First-principles data

* CdGa2HfO6 (P-6m2): PBEsol theoretical band gap 0.00 eV
* tantalum disulfide (Fmm2): rVV10 theoretical band gap 0.00 eV
* In2GeTe4 (I-4m2): r²SCAN+rVV10 theoretical band gap 0.00 eV
* Ta7Cr (I4/mmm): HSE12s theoretical band gap 0.00 eV
* MgSnB4 (P6/mmm): HSE12 theoretical band gap 0.00 eV
* YPd2Al (P63/mmc): WC theoretical band gap 0.00 eV
* Pt9AuSn2 (P4/mmm), +3% biaxial strain in the (001) plane: HSEsol theoretical band gap 0.00 eV
* PbFCl-type CaFCl, +2.4% biaxial strain in the (001) plane, other dimensions held: GW (G₀W₀@LDA) theoretical band gap 8.60 eV